Simulation summary

AlAu3Zn2 in No. 65 (P = 2.5 GPa) was studied in TASK, where its average DOS within approximately ±0.2 eV of the Fermi level equals 0.209 states/eV per atom.